Computed values

Formula; Space group; System; Functional; Calculated E_g^dir [eV]
AlCuGe2O6; R3; under 8 GPa pressure; DFT-HSE06; 2.297
LuGe2TaO8; I-4; on the lattice of ScGe2TaO8; r²SCAN+D3(BJ)-ATM; 4.057